DFT results

We ran HSE06 (partly with r2SCAN force constants) + T-matrix and Boltzmann transport on I_C in 4H-carborundum (4H polytype, C(h) site, q = +3, no phonon-carrier scattering, defect concentration 1×10²⁰ cm⁻³, directionally averaged) (remark: the same calculation in r2SCAN missed its lab check on dopants that give free carriers; the defect's scattering is probably a little low; from a small supercell, whose images affect the defect strongly) and found that its lattice contribution to thermal conductivity at 300 K including boundary scattering with L_b = 20 nm is 23.8 W/(m K), its lattice contribution to thermal conductivity at 300 K including boundary scattering with L_b = 100 nm is 47.4 W/(m K) and its lattice contribution to thermal conductivity at 300 K including boundary scattering with L_b = 1000 nm is 73.5 W/(m K).

We ran r2SCAN + T-matrix and Boltzmann transport on Mo_Al in aluminium nitride (1 × 10^20 defects per cm^3, each with charge +1 and 2 unpaired electrons, no scattering by free carriers, mean over crystal directions) (remark: this method missed its lab check on dopants that give free carriers; the defect's scattering is probably a little low; leaves out scattering by the defect's spin or reorientation) and found that its lattice contribution to thermal conductivity at 300 K including boundary scattering with L_b = 20 nm is 28.9 W/(m K), its lattice contribution to thermal conductivity at 300 K including boundary scattering with L_b = 100 nm is 58.5 W/(m K) and its lattice contribution to thermal conductivity at 300 K including boundary scattering with L_b = 1000 nm is 88.7 W/(m K).

When Sn on As's site in zinc-blende GaAs [F-43m] (charge -1, no free-carrier scattering, 1e20 defects/cm³) is calculated with HSE06 (partly with r2SCAN force constants) + T-matrix and Boltzmann transport (remark: the same calculation in r2SCAN missed its lab check on dopants that give free carriers; the defect's scattering is probably a little low), the lattice thermal conductivity κ_L at 300 K including only the force-constant perturbation of the defect is 38.1 W/(m K).

We ran HSE06 (partly with r2SCAN force constants) + T-matrix and Boltzmann transport on Si_Hf in baddeleyite-type hafnium(IV) oxide (charge state -2, free-carrier scattering neglected, defect concentration 1 × 10²⁰ cm⁻³, directionally averaged) (remark: the same calculation in r2SCAN missed its lab check on dopants that give free carriers; the defect's scattering is probably a little low; the host's anharmonic force constants fit less well than usual) and found that its lattice thermal conductivity κ_L at 300 K including only the force-constant perturbation of the defect is 10.3 W/(m K).

When V on C's site in C [Fd-3m] (charge +1, V relaxed off the site, no free-carrier scattering, 1e20 defects/cm³) is calculated with PBEsol (partly with r2SCAN force constants) + T-matrix and Boltzmann transport (remark: the same calculation in r2SCAN missed its lab check on dopants that give free carriers; from a small supercell, whose images affect the defect strongly), the lattice thermal conductivity at 300 K with defect scattering from the mass difference only is 715 W/(m K) and the lattice thermal conductivity κ_L at 300 K including only the force-constant perturbation of the defect is 855 W/(m K).

When Si_Al in corundum (aluminum(III) oxide) (q = +1, w/o free-carrier scattering, directional avg.) is calculated with r2SCAN + T-matrix and Boltzmann transport (remark: this method missed its lab check on dopants that give free carriers; the defect's scattering is probably a little low), the phononic thermal conductivity at 300 K with 1 × 10¹⁷ defects per cubic centimeter is 39.5 W/(m K), the κ_L at 300 K with 1 × 10¹⁸ defects/cm³ is 39.5 W/(m K), the phononic thermal conductivity at 300 K with 1 × 10¹⁹ defects per cubic centimetre is 39.4 W/(m K), the lattice heat conductivity for 1 × 10²⁰ defects per cubic centimetre at 300 K is 38.1 W/(m K) and the k_L (300 K, defect conc. 1e21 cm⁻³) is 31.6 W/(m K).

We ran HSE06 (partly with r2SCAN force constants) + T-matrix and Boltzmann transport on In_Ge in zincblende Ge0.5Si0.5 (modeled as ordered, q = -1 defects at 1E20/cm³, no phonon scattering by electrons or holes) (remark: the same calculation in r2SCAN missed its lab check on dopants that give free carriers; the real, disordered material conducts heat much less well) and found that its lattice contribution to thermal conductivity at 300 K including boundary scattering with L_b = 20 nm is 8.38 W/(m K), its lattice contribution to thermal conductivity at 300 K including boundary scattering with L_b = 100 nm is 17.9 W/(m K) and its lattice contribution to thermal conductivity at 300 K including boundary scattering with L_b = 1000 nm is 34.4 W/(m K).

When Si_i in indium monophosphide (defect charge +2, carrier-phonon scattering not included) is calculated with r2SCAN + T-matrix and Boltzmann transport (remark: this method missed its lab check on dopants that give free carriers; the defect's scattering is probably a little low), the phononic thermal conductivity at 300 K with 1 × 10¹⁷ defects per cubic centimeter is 64.0 W/(m K), the κ_L at 300 K with 1 × 10¹⁸ defects/cm³ is 62.0 W/(m K), the phononic thermal conductivity at 300 K with 1 × 10¹⁹ defects per cubic centimetre is 50.0 W/(m K), the lattice heat conductivity for 1 × 10²⁰ defects per cubic centimetre at 300 K is 26.2 W/(m K) and the k_L (300 K, defect conc. 1e21 cm⁻³) is 13.1 W/(m K).

When P_N in gallium mononitride (defect charge q = 0, n_def = 1 × 10^20 cm^-3, orientation-averaged) is calculated with r2SCAN + T-matrix and Boltzmann transport (remark: this method missed its lab check), the lattice thermal conductivity at 300 K with defect scattering from the mass difference only is 232 W/(m K) and the lattice thermal conductivity κ_L at 300 K including only the force-constant perturbation of the defect is 171 W/(m K).

When Y_Ga in IGZO [R3m] (direction-averaged, ordered cell, neutral charge state, n_def = 1×10^20 cm^-3) is calculated with HSE06 (partly with r2SCAN force constants) + T-matrix and Boltzmann transport (remark: the same calculation in r2SCAN missed its lab check; the real, disordered material conducts heat much less well), the lattice contribution to thermal conductivity at 300 K including boundary scattering with L_b = 20 nm is 5.39 W/(m K), the lattice contribution to thermal conductivity at 300 K including boundary scattering with L_b = 100 nm is 9.47 W/(m K) and the lattice contribution to thermal conductivity at 300 K including boundary scattering with L_b = 1000 nm is 16.1 W/(m K).

When Se_As in cubic boron monoarsenide (charge +1, defect conc. 1E20 cm-3, w/o free-carrier scattering) is calculated with PBEsol (partly with r2SCAN force constants) + T-matrix and Boltzmann transport (remark: the same calculation in r2SCAN missed its lab check on dopants that give free carriers), the lattice thermal conductivity at 300 K with defect scattering from the mass difference only is 1120 W/(m K) and the lattice thermal conductivity κ_L at 300 K including only the force-constant perturbation of the defect is 893 W/(m K).

We ran HSE06 (partly with r2SCAN force constants) + T-matrix and Boltzmann transport on P_Ga in alpha-gallium sesquioxide (1 × 10²⁰ neutral defects per cubic centimeter) (remark: the same calculation in r2SCAN missed its lab check) and found that its in-plane (⊥ c) lattice thermal conductivity at 300 K is 12.5 W/(m K) and its lattice thermal conductivity along the c axis at 300 K is 13.3 W/(m K).

When H_i in elemental silicon (charge -1, defect conc. 1E20 cm-3, w/o free-carrier scattering) is calculated with r2SCAN + T-matrix and Boltzmann transport (remark: this method missed its lab check on dopants that give free carriers), the κ_L (300 K, massless defect, IFC perturbation only) is 125 W/(m K).